DFT results

zincblende strontia was studied in RPA@r²SCAN, where its energy difference ΔE vs. the rock salt (B1) structure equals 237.4 meV per atom. Within TPSS, NbC (niobium(IV) carbide) (P-6m2, no. 187) (remark: doubtful: it includes the strain energy of another functional's geometry) is found to have an energy difference ΔE vs. the rock salt (B1) structure of 426.6 meV per atom.